Calculations on HgAl<sub>2</sub>PbBr<sub>4</sub> (C2/m) with PBEsol yield a formation energy per atom of -0.54 eV/atom. With PBEsol, we obtain for NaRb<sub>2</sub>TlF<sub>6</sub> (R-3) (remark: doubtful) a reciprocal of the direction-averaged inverse hole effective mass of 7.157 m_e. Calculations on NiCo<sub>2</sub>GeSi<sub>2</sub> (P4mm) (with the lattice vectors of RuCo<sub>2</sub>GeSi<sub>2</sub>) with r2SCAN yield a density of states within about 0.2 eV of the Fermi energy of 0.314 states/eV per atom, a DOS spin polarization near E<sub>F</sub> of 7.83 % and a largest atomic spin magnetic moment of 0.966 μ_B. With PBEsol, we obtain for ZrNb3Al2C2 (P3m1) an average volume per atom of 14.9 Å3/atom. Calculations on Ta<sub>3</sub>S<sub>2</sub> (I4/mmm) with rVV10 yield a formation energy per atom of -0.66 eV/atom. With r2SCAN, we obtain for Zr<sub>3</sub>Ti<sub>3</sub>CoSe<sub>2</sub> (P-62m) a density of states within about 0.2 eV of the Fermi energy of 0.642 states/eV per atom. Calculations on B<sub>2</sub>Al<sub>2</sub>P<sub>3</sub>Sb (R3m) with PBEsol yield a minimum optical phonon frequency ω<sub>min</sub> at the Γ point (imaginary modes negative) of 19.74 cm^-1. Calculations on Y<sub>3</sub>HfO (Pm-3m) with SevenNet-l3i5 (machine-learned potential) yield a formation energy per atom of -1.06 eV/atom. With r2SCAN, we obtain for Cr<sub>2</sub>InGaO<sub>6</sub> (Pm) (with the lattice vectors of Mo<sub>2</sub>InGaO<sub>6</sub>) a largest atomic spin magnetic moment of 2.654 μ_B. Calculations on Cd3HgTe4 (R3m) with LDA yield an average volume per atom of 33.3 Å3/atom. Calculations on VRhGe (F-43m) with PBEsol yield an average volume per atom of 15.7 Å3/atom. With PBEsol, we obtain for Fe<sub>2</sub>BiSbO<sub>8</sub> (Immm) (remark: not the ground state) a net magnetic moment μ of 0.40 Bohr magnetons per atom. Calculations on Ru5Ge2Si3 (P4/mmm) with r2SCAN+rVV10 yield a density of states within about 0.2 eV of the Fermi energy of 0.142 states/eV per atom. Calculations on Sr<sub>4</sub>Br<sub>3</sub>ClI<sub>4</sub> (P1) with HSE06 yield a calculated bandgap energy of 5.03 eV. With rVV10, we obtain for VMo<sub>2</sub>S<sub>5</sub>Se (P3m1) a density of states within about 0.2 eV of the Fermi energy of 0.214 states/eV per atom, a DOS spin polarization near E<sub>F</sub> of -60.46 %, a Voigt–Reuss–Hill shear modulus of 33.05 GPa, an E<sub>Hill</sub> of 82.43 GPa, a C11 of 188.5 GPa and a C12 of 52.48 GPa. Calculations on AlSiS (R-3m) (P = 2 GPa) with rev-vdW-DF2 (remark: without LO-TO splitting) yield a maximum zone-center phonon frequency (no LO-TO splitting) of 523 cm^-1.